First-principles data

- CSi$_3$ [R3m], (11-20) surface, 4.9 Å slab: GGA-PBEsol work function 5.08 eV
- FeMnP$_2$S$_6$ [C2], two-dimensional crystal, thickness 1 layer: rev-vdW-DF2 work function 5.35 eV
- manganosite (manganese(II) oxide), (001) surface, 17.4 Å slab: GGA-PBEsol (remark: not the ground state) work function 3.04 eV
- FeRu [Pm-3m], (110) surface, 8.4 Å slab: GGA-PBE work function 4.80 eV